DFT results

[EAM (force field)] Pt3Ag2 (R-3m): bulk modulus = 189 GPa
[HISS] AgCu5 (P4/mmm), (110) facet, 3.7-Å-thick slab: calculated band gap = 0.00 eV
[HSE] VSn, (10-11) film, about 8 Å thick: calculated band gap = 0.00 eV
[GGA-PBEsol] Zr2Pd2AlSb (I-42d) (remark: doubtful): mean electron effective mass = 0.58 electron masses
[r²SCAN] Y4Ru2Ag, film, in (0001) orientation,, approximately 8 Å thick, indexed in the unit cell of the ordered structure: work function = 2.60 eV
[GGA-PBEsol] InMnTiS3 (Cmcm) (remark: not the ground state): lattice constant a = 3.388 Å, lattice constant b = 12.81 Å, lattice constant c = 9.456 Å
[GGA-PBEsol] BaIrSnGe (P4/nmm): density of states within about 0.4 eV of the Fermi level = 0.437 states/eV per atom
[GGA-PBEsol] Ga2SbS4 (I4/m): bulk modulus = 25 GPa
[r²SCAN] B20 RuSi, substitutional Ag impurity at the Ru site, substituted fraction x = 1/16: lattice constant a = 4.721 Å, mean distance from the doped site to its 13 nearest neighbours = 2.737 Å, change in volume per atom = 0.813 %
[r2SCAN+D3(BJ)-ATM] In3Ga2Al3As8 (P222), neutral As vacancy (next to 2 Al, 1 Ga and 1 In), 32-atom cell, from the pure elements: formation energy = 3.50 eV
[r²SCAN] Mg2LaPd (Cmcm), (110) facet, 11.9-Å-thick slab: density of states within about 0.2 eV of the Fermi level = 0.727 states/eV per atom
[r²SCAN] L12 AgCu3 (Pm-3m), neutral Ag vacancy, 32-atom cell, Ag-rich: formation energy = 1.14 eV
[rSCAN] PbTaNbV2O11 (R3m): median energy of the optical transitions = 6.432 eV
[GGA-PBEsol] HfTi2GeO8 (Pmm2), Sb substituting for Ge, 1 in 4: substitution energy = 1.48 eV
[GGA-PBEsol] Pt4Cu (R-3m): bulk modulus = 266 GPa
[BLYP] Y3Sc3IrTe2 (P31m), neutral Sc monovacancy, 27-atom supercell: density of states within about 0.4 eV of the Fermi level = 0.904 states/eV per atom
[HSE12] Y2S2Te (Immm): calculated band gap = 2.91 eV
[r2SCAN+rVV10] CaPbHf2O6 (Imm2), neutral O vacancy (site 1 of 3), 40-atom cell: calculated widest gap near the Fermi level = 2.017 eV, calculated gap between filled and empty levels = 1.400 eV
[r²SCAN] BaPd2Ge (P63/mmc), neutral Pd vacancy, 32-atom cell: density of states within about 0.4 eV of the Fermi level = 0.553 states/eV per atom
[r²SCAN] V2In (I4/mmm): density of states within about 0.4 eV of the Fermi level = 0.777 states/eV per atom, shear modulus (Hill average) = 90.42 GPa, Young's modulus (Hill average) = 224.5 GPa, elastic constant C11 = 244.2 GPa, elastic constant C12 = 117.9 GPa, elastic constant C13 = 92.13 GPa
[r2SCAN+D3(BJ)] BeZnI4 (I222), In substituting for Zn, 1 in 8: net spin moment of the cell = 1 μB, largest spin moment on one atom = 0.300 μB
[GGA-PBEsol] MoSnSe4 (Pmmn): density of states within about 0.4 eV of the Fermi level = 0.461 states/eV per atom
[BLYP] rock-salt HfN (Fm-3m): density of states within about 0.4 eV of the Fermi level = 0.301 states/eV per atom
[r²SCAN] La6RhCo2 (P-31m), substitutional Y impurity at the La site, substituted fraction x = 1/18: density of states within about 0.4 eV of the Fermi level = 0.883 states/eV per atom
[LDA] NbV5CoRh (Pmm2) (remark: doubtful: it includes the strain energy of another functional's geometry): formation energy = -0.21 eV per atom
[r²SCAN] perovskite NaOsO3, (100) facet, 10.7-Å-thick slab: mean distance to the nearest neighbour = 1.941 Å, distance between the film's outermost nuclei = 11.41 Å, shortest distance between two atoms = 1.707 Å
[HSE] B2 GdCu, (110) facet, 14.6-Å-thick slab: net magnetic moment = 3.73 μB per atom
[HSE] CuO2Br (R-3m), (11-20) surface, 9.4 Å film: net magnetic moment = 0.31 μB per atom
[HSE06+D3] Sn2PtS6 (C2/m), isolated sheet, 1L nanosheet: calculated smallest direct gap = 2.915 eV, hole mass (harmonic mean over directions) = 0.528 m_e
[HSE] RbCaSb (P4/nmm), (100) facet, 8.0-Å-thick slab: mean distance to the nearest neighbour = 3.253 Å, distance between the film's outermost nuclei = 5.264 Å, shortest distance between two atoms = 3.009 Å
[GGA-PBEsol] In3Ga3As4Sb2 (Pmm2), neutral In vacancy (site 2 of 3), 24-atom cell, from the pure elements: formation energy = 1.95 eV
[SevenNet-l3i5 (machine-learned potential)] Pu (Fddd), (100) facet, 9.6-Å-thick slab: surface energy = 1.17 J/m²